{"compound": "θ-aluminum oxide", "system": "nearest-neighbor Hf_{Al}–F_{O} pair, charge -1, spin 1/2, on the O site with 3 Al at a mean 1.83 Å and the Al site with 6 O at a mean 1.93 Å, about C1 symmetry, nucleus: Al with 5 O at 1.85 to 2.03 Å, 2.86 Å from the atom with the most spin", "method": "DFT-HSE06", "remark": "the isotropic part lacks core polarization", "isotropic ²⁷Al hyperfine coupling a [MHz]": 256, "axial ²⁷Al hyperfine coupling b (A∥ = a + 2b) [MHz]": 14.3}
{"compound": "aluminum nitride", "system": "nearest-neighbor H_{i}–Ge_{Al} pair, charge -1, spin 1/2, about Cs symmetry, nucleus: Al with 4 N at 1.85 to 1.90 Å, 3.18 Å from the atom with the most spin", "method": "r2SCAN on HSE06 geometries", "remark": "this charge is never the stable one; the isotropic part lacks core polarization", "isotropic ²⁷Al hyperfine coupling a [MHz]": -6.28, "axial ²⁷Al hyperfine coupling b (A∥ = a + 2b) [MHz]": -0.27}